According to HSE06, Mo2Br7Cl (space group Cm) (remark: doubtful: it includes the strain energy of another functional's geometry) has a mixing energy relative to MoBr4 and MoCl4 in the C2/m structure of -3.843 meV per atom.